PBEsol gives a (101)-oriented surface of Al5Rh4Ru (space group P4/mmm) (d_slab = 11.7 Å) a work function of 4.02 eV.